DFT results

Crystal; System; Functional; Remark; Result
fluorine interstitial defect in a-In-Zn-O, In/Zn = 1/3; at a site where it rests at charge -1 as a fluoride ion, with F bonded to Zn at 2.02 Å, In at 2.19 Å, Fermi level at the conduction band minimum, against ½F2; HISS; "a learned potential made the glass; not checked against measurements; one site in one model"; E_f (q = -1) -3.48 eV
incoming O atom adsorbed on Mo(110) with 7.1 F per nm² already on the surface; 1.12 nm² cell; rev-vdW-DF2; this method missed its lab check on clean surfaces; "formation energy ΔE_f with respect to gaseous H2O and H2 -1.42 eV; ΔΔE_ads vs. clean surface (positive = weaker binding) 0.40 eV"
F-for-O substitution in amorphous In-Ga oxide with 1 In to every 5 Ga; at an O site originally bonded to Ga at 1.84 Å, Ga at 1.90 Å, Ga at 1.98 Å, Fermi level at the conduction band minimum, against ½F2 and ½O2; r²SCAN; "a learned potential made the glass; not checked against measurements; one site in one model; in a larger cell the conduction band may take its electrons"; E_f (q = -1) 1.15 eV
CH3N on the silicon-terminated IrSi(011) surface, Miller index referred to axes b < a < c; -; optB88-vdW//rev-vdW-DF2; the same calculation in rev-vdW-DF2 missed its lab check; ΔE_form with CH4, NH3 and H2 gases as the energy reference 1.20 eV